First-principles data

- C7H7Br2N in P21/c: r2SCAN+rVV10 mean electron mass 1.60 m_e
- petalite (AlLiSi4O10): DFT (r2SCAN) mean electron mass 0.54 m_e
- Fr2TlScF6 in Fm-3m: DFT (r2SCAN) mean electron mass 0.81 m_e
- Fr2LiMoBr6 in Fm-3m: r2SCAN+U+rVV10 mean electron mass 1.00 m_e
- hexagonal La2O2CN2 in P6_3/mmc: DFT (r2SCAN) mean electron mass 2.00 m_e
- hexagonal NiKCl3 in P6_3/mmc: r2SCAN+U mean electron mass 9.10 m_e
- orthorhombic Ag4Ba4Si2Te9 in Pbam: r2SCAN+rVV10 mean electron mass 0.39 m_e
- monoclinic HfCeSr2As4 in P2/m: r2SCAN+rVV10 mean electron mass 0.56 m_e